Calculated properties

Ca3Zn4As4 (Immm)
functional: PBEsol
enthalpy of formation: -0.6 eV/atom

ordered ZrGe₀.₅Si₀.₅O₄ (I4̄, tetragonal), -3% uniaxial strain along [100]
functional: rigid-ion Morse (force field)
atomic volume: 10 A^3/atom